barium aluminum niobate (Fm$\bar{3}$m, #225) / DFT-PBEsol / lowest Γ-point phonon frequency excluding acoustic modes (imaginary reported as negative): 134.7 cm-1 / average high-frequency dielectric constant: 4.944 / orientationally averaged refractive index in the long-wavelength limit: 2.223 / birefringence Δn (n$_{e}$ − n$_{o}$): 0.000
FeIrMn2 (Fm-3m), -0.5% uniaxial strain along [001] / DFT-PBEsol / net spin moment: 1.76 Bohr magnetons per atom
FeNbSe4 (P-6m2), -0.75% uniaxial strain along [11-20] / DFT (LDA) / net spin moment: 0.23 Bohr magnetons per atom
KSc$_{2}$AgS$_{4}$ (P2/m, #10), fixed KSc$_{2}$AgSe$_{4}$ cell / DFT-PBEsol / CBM effective mass: 0.55 m₀
WS2, sheet, +4% biaxial strain in its plane / DFT-PBEsol / IP: 5.56 eV
In3GaN3As (P3m1), +1% biaxial strain in the (11-20) plane / GFN1-xTB (tight binding) / lowest Γ-point phonon frequency excluding acoustic modes (imaginary reported as negative): 24.30 cm-1
Mg$_{2}$WGeO$_{6}$ (R3, #146) / MACE-MPA-0 (machine-learned potential) / lowest Γ-point phonon frequency excluding acoustic modes (imaginary reported as negative): -104.1 cm-1
YSc$_{4}$InN$_{6}$ (Cm, #8), -1% equibiaxial strain in (100) / PET-OMAD-S (machine-learned potential) / energy relative to the unstrained structure: 2.979 meV per atom / average in-plane stress (tensile positive): -4.073 GPa
Ge4S2SeTe (Pm), +1% biaxial strain in the (001) plane / DFT-PBE / CBM effective mass: 0.24 m₀
ordered Zr$_{0.5}$Ti$_{0.5}$Si$_{0.5}$Ge$_{0.5}$ (Pmm2, #25) / DFT (LDA) / computed bandgap energy: 0.00 eV
ordered Si$_{0.25}$Ge$_{0.75}$O$_{2}$ (C2, #5), uniaxially strained by +3% along [100] / PBE0 / computed min. direct gap: 6.443 eV
CoWP (Pnma), +3.6% shear strain between [010] and [001] / SCAN / average DOS within approximately ±0.4 eV of the Fermi level: 0.517 states/eV per atom